{"formula": "amorphous Si3N4 with 4.3 NH2 and 4.3 NH per nm²", "case": "bis(cyclopentadienyl)ruthenium adsorbed on a full inhibitor layer of acetic acid (bound by AcOH + NH2* → C2H3O2* + NH3; 4.3 per nm²), less one molecule per cell,, 1.16 nm² cell", "xc": "transition-state theory on optB88-vdW//r2SCAN+rVV10", "remark": "not checked against measurements; one patch of a glass that a learned potential made; the slab has a lower form; with estimated vibrations", "Arrhenius E_des for intact molecular desorption at 250 °C [eV]": 0.85, "log10[k_des,mol (s⁻¹)] at 150 °C": 6.1, "log10[k_des,mol (s⁻¹)] at 250 °C": 8.1, "log10[k_des,mol (s⁻¹)] at 350 °C": 9.4}
{"formula": "hydroxylated monoclinic ZrO2(-111) facet bearing 4.5 bridging OH groups per square nanometer", "case": "bis(ethylcyclopentadienyl)ruthenium adsorbed on a full inhibitor layer of bis(dimethylamino)dimethylsilane (bound by SiMe2(NMe2)2 + H* → SiC4H12N* + C2H7N; 2.3 per nm²), less one molecule per cell,, A = 1.33 nm² per cell", "xc": "transition-state theory on HSE06-D3(BJ)//r2SCAN+rVV10", "remark": "not checked against measurements; with estimated vibrations", "Arrhenius E_des for intact molecular desorption at 250 °C [eV]": 1.24, "log10[k_des,mol (s⁻¹)] at 150 °C": 3.5, "log10[k_des,mol (s⁻¹)] at 250 °C": 6.3, "log10[k_des,mol (s⁻¹)] at 350 °C": 8.2}
{"formula": "amorphous MoO3 with 4.1 OH per nm² (a model of molybdenum's native oxide)", "case": "trimethoxy(propyl)silane adsorbed, 1.46 nm² cell", "xc": "transition-state theory on ωB97M-V//r2SCAN+rVV10", "remark": "not checked against measurements; one patch of a glass that a learned potential made", "Arrhenius E_des for intact molecular desorption at 250 °C [eV]": 0.95, "log10[k_des,mol (s⁻¹)] at 150 °C": 8.3, "log10[k_des,mol (s⁻¹)] at 250 °C": 10.5, "log10[k_des,mol (s⁻¹)] at 350 °C": 12.0, "log10[k_des,mol (s⁻¹)] at 450 °C": 13.0}
{"formula": "bare (111) face of platinum", "case": "butylphosphonic acid adsorbed, A = 1.07 nm² per cell", "xc": "transition-state theory on rev-vdW-DF2//r2SCAN+rVV10", "remark": "this method missed its lab check on desorption; its electronic state is in doubt", "Arrhenius E_des for intact molecular desorption at 250 °C [eV]": 1.25, "log10[k_des,mol (s⁻¹)] at 150 °C": 4.2, "log10[k_des,mol (s⁻¹)] at 250 °C": 7.1, "log10[k_des,mol (s⁻¹)] at 350 °C": 9.0, "log10[k_des,mol (s⁻¹)] at 450 °C": 10.4}
{"formula": "methylated amorphous SiO2 (a model of SiOCH), with 2.8 Si-CH3 and 1.4 OH per nm²", "case": "bis(cyclopentadienyl)ruthenium adsorbed on a full inhibitor layer of acetic acid (bound by AcOH + OH* → C2H3O2* + H2O; 0.7 per nm²), 1.45 nm² cell", "xc": "transition-state theory on optB88-vdW//r2SCAN+rVV10", "remark": "not checked against measurements; one patch of a glass that a learned potential made; the slab may have a lower form; with estimated vibrations", "Arrhenius E_des for intact molecular desorption at 250 °C [eV]": 0.62, "log10[k_des,mol (s⁻¹)] at 150 °C": 8.9, "log10[k_des,mol (s⁻¹)] at 250 °C": 10.4, "log10[k_des,mol (s⁻¹)] at 350 °C": 11.3}
{"formula": "bare (110) face of molybdenum", "case": "bis(acetylacetonato)dioxomolybdenum adsorbed on a full inhibitor layer of (dimethylamino)trimethylsilane (bound by SiMe3(NMe2) → SiC5H14N* + ½ H2; 2.0 per nm²), less one molecule per cell,, A = 1.54 nm² per cell", "xc": "transition-state theory on optB88-vdW//r2SCAN+rVV10", "remark": "not checked against measurements; its electronic state is in doubt; with estimated vibrations", "Arrhenius E_des for intact molecular desorption at 250 °C [eV]": 5.32, "log10[k_des,mol (s⁻¹)] at 150 °C": -41.2, "log10[k_des,mol (s⁻¹)] at 250 °C": -29.0, "log10[k_des,mol (s⁻¹)] at 350 °C": -20.8}
{"formula": "amorphous WO3 with 4.1 OH/nm² (model of the native oxide on W)", "case": "tetrakis(dimethylamido)hafnium adsorbed on a full inhibitor layer of (dimethylamino)trimethylsilane (bound by SiMe3(NMe2) + H* → SiC3H9* + C2H7N; 2.7 per nm²), less one molecule per cell,, A = 1.46 nm² per cell", "xc": "transition-state theory on r2SCAN+rVV10", "remark": "not checked against measurements; one patch of a glass that a learned potential made; with estimated vibrations", "Arrhenius E_des for intact molecular desorption at 250 °C [eV]": 0.65, "log10 of the prefactor of molecular desorption in s⁻¹ at 250 °C": 19.1, "log10[k_des,mol (s⁻¹)] at 150 °C": 11.3, "log10[k_des,mol (s⁻¹)] at 250 °C": 12.8}
{"formula": "bare Cu(111)", "case": "tetrakis(tert-butoxo)hafnium adsorbed on a full inhibitor layer of 3-hexyne (bound by hexyne → C6H9* + ½ H2; 2.7 per nm²), less one molecule per cell,, 1.48 nm² cell", "xc": "transition-state theory on r2SCAN+rVV10", "remark": "not checked against measurements; with estimated vibrations", "Arrhenius E_des for intact molecular desorption at 250 °C [eV]": 0.93, "log10 of the prefactor of molecular desorption in s⁻¹ at 250 °C": 20.8, "log10[k_des,mol (s⁻¹)] at 150 °C": 9.7, "log10[k_des,mol (s⁻¹)] at 250 °C": 11.8}
{"formula": "a-Al2O3 with an OH site density of 7.2 sites/nm²", "case": "MoO2Cl2 adsorbed on a full inhibitor layer of 1,2,4-triazole (bound by triazole + OH* → C2H2N3* + H2O; 2.7 per nm²), less one molecule per cell,, A = 1.11 nm² per cell", "xc": "transition-state theory on rev-vdW-DF2//r2SCAN+rVV10", "remark": "not checked against measurements; one patch of a glass that a learned potential made; the slab has a lower form; with estimated vibrations", "Arrhenius E_des for intact molecular desorption at 400 °C [eV]": 1.25, "log10[k_des,mol (s⁻¹)] at 250 °C": 5.0, "log10[k_des,mol (s⁻¹)] at 400 °C": 7.7, "log10[k_des,mol (s⁻¹)] at 550 °C": 9.4}
{"formula": "bare (110) face of tungsten", "case": "HfCl4 adsorbed on a full inhibitor layer of thiophene (bound by thiophene → C4H4S*; 2.7 per nm²), A = 1.48 nm² per cell", "xc": "transition-state theory on rev-vdW-DF2//r2SCAN+rVV10", "remark": "not checked against measurements; with estimated vibrations", "Arrhenius E_des for intact molecular desorption at 250 °C [eV]": 0.58, "log10[k_des,mol (s⁻¹)] at 150 °C": 11.4, "log10[k_des,mol (s⁻¹)] at 250 °C": 12.7}
{"formula": "amorphous HfO2 with 6.7 OH per nm²", "case": "MoO2Cl2 adsorbed on a full inhibitor layer of (dimethylamino)trimethylsilane (bound by SiMe3(NMe2) + H* → SiC3H9* + C2H7N; 2.5 per nm²), less one molecule per cell,, 1.19 nm² cell", "xc": "transition-state theory on r2SCAN+rVV10", "remark": "not checked against measurements; one patch of a glass that a learned potential made; with estimated vibrations", "Arrhenius E_des for intact molecular desorption at 400 °C [eV]": 1.59, "log10 of the prefactor of molecular desorption in s⁻¹ at 400 °C": 18.7, "log10[k_des,mol (s⁻¹)] at 250 °C": 3.4, "log10[k_des,mol (s⁻¹)] at 400 °C": 6.8, "log10[k_des,mol (s⁻¹)] at 550 °C": 9.0}
{"formula": "Cu2O(100) slab with 5.6 bridge-bonded OH per nm² (native Cu oxide model)", "case": "bis(ethylcyclopentadienyl)ruthenium adsorbed on a full inhibitor layer of ethanol (bound by EtOH + OH* → C2H5O* + H2O; 5.6 per nm²), less one molecule per cell,, A = 1.43 nm² per cell", "xc": "transition-state theory on r2SCAN+rVV10", "remark": "not checked against measurements; with estimated vibrations", "Arrhenius E_des for intact molecular desorption at 250 °C [eV]": 0.65, "log10 of the prefactor of molecular desorption in s⁻¹ at 250 °C": 18.2, "log10[k_des,mol (s⁻¹)] at 150 °C": 10.5, "log10[k_des,mol (s⁻¹)] at 250 °C": 12.0, "log10[k_des,mol (s⁻¹)] at 350 °C": 13.0}
{"formula": "bare (0001) face of ruthenium", "case": "bis(cyclopentadienyl)dimethylhafnium adsorbed on a full inhibitor layer of pyridine (bound by pyridine → pyridine*; 2.5 per nm²), less one molecule per cell,, A = 1.57 nm² per cell", "xc": "transition-state theory on rev-vdW-DF2//r2SCAN+rVV10", "remark": "not checked against measurements; with estimated vibrations", "Arrhenius E_des for intact molecular desorption at 250 °C [eV]": 1.52, "log10[k_des,mol (s⁻¹)] at 150 °C": 2.2, "log10[k_des,mol (s⁻¹)] at 250 °C": 5.7, "log10[k_des,mol (s⁻¹)] at 350 °C": 8.0}
{"formula": "hydroxylated rutile SnO2(110), with 4.7 terminal OH and 4.7 bridging OH per nm²", "case": "butanethiol adsorbed, 1.29 nm² cell", "xc": "transition-state theory on r2SCAN+rVV10", "remark": "not checked against measurements; sensitive to the slab's thickness", "Arrhenius E_des for intact molecular desorption at 250 °C [eV]": 0.56, "log10 of the prefactor of molecular desorption in s⁻¹ at 250 °C": 17.1, "log10[k_des,mol (s⁻¹)] at 150 °C": 10.4, "log10[k_des,mol (s⁻¹)] at 250 °C": 11.7, "log10[k_des,mol (s⁻¹)] at 350 °C": 12.6}
{"formula": "bare TiN(100)", "case": "WF6 adsorbed on a full inhibitor layer of acetylacetone (enol) (bound by Hacac → C5H7O2* + ½ H2; 3.4 per nm²), 1.78 nm² cell", "xc": "transition-state theory on rev-vdW-DF2//r2SCAN+rVV10", "remark": "not checked against measurements; each molecule is taken to wait as the bound ion; its electronic state is in doubt; the adsorbed precursor is ionized, so this holds only at about one per cell; with estimated vibrations", "Arrhenius E_des for intact molecular desorption at 400 °C [eV]": 0.88, "log10[k_des,mol (s⁻¹)] at 250 °C": 6.9, "log10[k_des,mol (s⁻¹)] at 400 °C": 8.9, "log10[k_des,mol (s⁻¹)] at 550 °C": 10.0}
{"formula": "amorphous TiO2 with 4.1 OH per nm²", "case": "HfCl4 adsorbed on a full inhibitor layer of 3-hexyne (bound by hexyne + H* → C6H11*; 2.7 per nm²), less one molecule per cell,, 1.46 nm² cell", "xc": "transition-state theory on HSE06-D3(BJ)//r2SCAN+rVV10", "remark": "not checked against measurements; one patch of a glass that a learned potential made; with estimated vibrations", "Arrhenius E_des for intact molecular desorption at 250 °C [eV]": 2.44, "log10[k_des,mol (s⁻¹)] at 150 °C": -12.2, "log10[k_des,mol (s⁻¹)] at 250 °C": -6.7, "log10[k_des,mol (s⁻¹)] at 350 °C": -2.9}